{"compound": "YIrZn2", "space_group": "Pnma", "method": "DFT (r2SCAN)", "wavelength of the reflectance dip [nm]": 410, "dip reflectivity R_dip [%]": 47}